Ga2 Si1 Ti3 Zr3 (space group P-62m) by r2SCAN -> electrons per atom (filled shells, Ga 4p) 2.6, band centre from the Fermi level (filled shells, Ga 4p) -1.77 eV, electrons per atom (filled shells, Si 3p) 3.2, band centre from the Fermi level (filled shells, Si 3p) -2.74 eV
Ba2 Ga4 Pd5 (space group Fmmm) by r2SCAN (remark: metallic, and in good metals electrons carry most of the heat) -> bulk over shear modulus 2.79, longitudinal sound speed 3.83 km/s, transverse sound speed 1.88 km/s, mean sound speed 2.12 km/s, Debye temperature 229 K, minimum lattice thermal conductivity 0.56 W/(m K)
B4 Y1 Zr1 (space group P6/mmm) by r2SCAN -> field gradient Vzz (B) 0.22 ×10²¹ V/m², field gradient's asymmetry (B) 0.00, quadrupole coupling size (B) 0.217 MHz, highest NQR line (B) 0.108 MHz
Al2 As2 Cs2 O7 (space group Imm2) by HSE06 -> calculated least direct gap 4.94 eV, calculated band gap with spin-orbit coupling 4.85 eV